Simulation summary

At the DFT (PBEsol) level, V2Fe2PtNi3 (I4mm) (remark: without LO-TO splitting) shows a top optical phonon of 311 cm⁻¹.
According to r2SCAN meta-GGA, Hf4MoSi3 (I4/mcm) (+1.6% biaxial strain in the (110) plane, other dimensions held) has a mean distance to the nearest neighbour of 2.685 Å, a shortest distance from Hf to its first shell of neighbours of 2.736 Å and a longest distance from Hf to its first shell of neighbours of 3.432 Å.
At the DFT (PBEsol) level, Sr2PtAuIn12 (I4/mmm, No. 139) shows a volume of 25.8 Å³ per atom.
According to HSE06+D3(BJ), C22H14N2 (P21/c, No. 14) (at 3 GPa) has a lowest optical phonon at the zone centre (negative if imaginary) of 53.87 cm⁻¹.
According to BLYP, scandium dioxide (ScO2) (C2/m, No. 12) ((001) in-plane biaxial strain of -2.4%) has a calculated band gap of 3.29 eV.
At the r2SCAN meta-GGA level, FeNi5Al (P4/mmm, No. 123) (remark: not the ground state; doubtful) shows a volume of 11.9 Å³ per atom.
At the LAK level, Pd2PtC2 (C2, No. 5) shows a density of states within about 0.2 eV of the Fermi level of 0.417 states/eV per atom.
At the HSE06 hybrid DFT level, Zn3Bi2 (P-3m1) shows a density of states within about 0.2 eV of the Fermi level of 0.277 states/eV per atom.